Calculated properties

According to HSE06, Y8As3Te4S in R-3m, rhombohedral has a formation energy of -1.8 eV atom⁻¹.
According to r²SCAN, Hf4NO(001) surface in P21/c, monoclinic (14.0 Å film) has a calculated E_gap of 0.0 eV.
According to Stillinger-Weber (force field), Cd4Hg4TeS7 in P1, triclinic has a G_VRH of 29.39 GPa, a VRH Young's modulus of 76.02 GPa, an ω_max(Γ) of the simulation cell of 362.3 cm^-1, a mixing energy relative to CdHgS2 and CdHgTe2 in the I-42d structure of 15.08 meV/atom, a Poisson's ratio from the Hill-averaged bulk and shear moduli of 0.293 and a polycrystalline longitudinal sound velocity of 3.959 km/s.
At the LDA level, AgCuAu2Sn2(010) surface in Cmme, orthorhombic (6.6 Å film) shows a vacuum work function of 4.6 eV.
According to r²SCAN, an In-on-Si substitution (InSi) (site 3 of 4) in 8H-SiC (12.5% In) (remark: doubtful) has a cell spin magnetic moment of 0.235 Bohr magnetons and a largest on-site spin moment of 0.155 Bohr magnetons.
At the MACE-MPA-0 (machine-learned potential) level, CoCu2Al4 in C2/m, monoclinic (remark: without LO-TO splitting) shows a highest optical phonon frequency at Γ of 364 cm^-1.
According to PBEsol, Eu2Cu3AuGe4 in C222, orthorhombic has a density of 9.156 g/cm³, a mean nearest-neighbor separation of 2.577 Å, an a-axis lattice constant of 5.899 Å, a b-axis lattice constant of 10.24 Å, a unit cell dimension c of 5.894 Å and an avg. distance from Cu to its 4 NNs of 2.448 Å.
According to EAM (force field), TaCu5(110) surface in P4/mmm, tetragonal (7.7 Å film) has a specific surface energy of 1.7 J/m^2.
According to MS-PBEl, Sc3AgIn2 in P-3m1 has a density of states within about 0.4 eV of the Fermi energy of 0.741 states/eV per atom.
At the r²SCAN level, Hf5Mn4Ga(110) surface in P4/mmm, tetragonal (6.7 Å film) shows a net magnetization of 0.9 μB/atom.
At the r²SCAN level, a Si-on-C substitution (SiC) (next to 3 Ta and 3 Ti) in Ti2TaAlC2 in P-3m1, trigonal (1 in 16) shows an a-axis lattice constant of 3.104 Å, a unit cell dimension c of 18.81 Å, a mean distance between the dopant and its 6 nearest neighbours of 2.327 Å and a relative variation of the volume per atom of 2.144 %.
At the r2SCAN+rVV10 level, a Cd substitutional (CdSi) in hexagonal diamond Si (1 in 48) (remark: doubtful: the moment doesn't fit the electron count, so bands are partly filled on this k-mesh) shows a cell spin magnetic moment of 1.358 Bohr magnetons and a largest on-site spin moment of 0.102 Bohr magnetons.
At the HSE06 level, the (10-10) surface of Mg3N2 in P63/mmc (12.0 Å film) shows a mean nearest-neighbor separation of 2.044 Å, a separation of the film's two opposite outermost atomic planes of 10.81 Å and a closest atom–atom distance of 1.930 Å.
At the HSE12s level, Zr2InAl(100) surface in I-4m2, tetragonal (4.1 Å film) shows a vacuum work function of 3.7 eV.
At the r²SCAN level, V substituting for Y in Y3ScO6 in R-3 (1 in 12) shows a cell spin magnetic moment of 2 Bohr magnetons and a largest on-site spin moment of 1.667 Bohr magnetons.
According to HSE06, the neutral Si vacancy (Vac_Si) in V5Ga2Si in Fmmm, orthorhombic (32-atom cell, from the pure elements) (remark: doubtful: it includes the strain energy of another functional's geometry) has an E_form of 4.8 eV.
According to OFR2, monoclinic Ba2BiSbO6 (remark: doubtful: it includes the strain energy of another functional's geometry) has a formation energy of -2.1 eV atom⁻¹.
According to MACE-MPA-0 (machine-learned potential), a Mn-on-Hf substitution (MnHf) in HfTi4Al2C3 in R3m, rhombohedral (1 in 4) has a ΔE_sub of 0.6 eV.
According to PBEsol, La2RhSn4 in Amm2, orthorhombic has an incompressibility of 73 GPa.
At the HSE06 level, LiAuH2 in R-3m shows an a-axis lattice constant of 3.230 Å, a unit cell dimension c of 14.36 Å, a density of 7.905 g/cm³, a mean nearest-neighbor separation of 1.737 Å and a closest atom–atom distance of 1.647 Å.
According to HSE06, the (111) surface of La6In2N in Fm-3m (5.8 Å film) has a calculated E_gap of 0.0 eV.
At the HISS level, Ta substituting for Hf (site 3 of 4) in Hf4SSe7 in Pm (1 in 8) (remark: doubtful: the moment doesn't fit the electron count, so bands are partly filled on this k-mesh) shows a calculated width of the largest electronic gap close to E_F of 0.819 eV, a calculated HOMO-LUMO energy gap ΔE_HL of 0.000 eV, a cell spin magnetic moment of 0.501 Bohr magnetons and a largest on-site spin moment of 0.221 Bohr magnetons.
According to PBEsol, a neutral As vacancy in CaSnAs2O8 in C2/m (48-atom cell) has a cell spin magnetic moment of 1 Bohr magnetons and a largest on-site spin moment of 0.306 Bohr magnetons.
According to r²SCAN, a Hg-on-Ga substitution (HgGa) (5-fold site) in La2Rh4Ga3Al in C222, orthorhombic (1 in 9) has a density of states within about 0.4 eV of the Fermi energy of 0.512 states/eV per atom.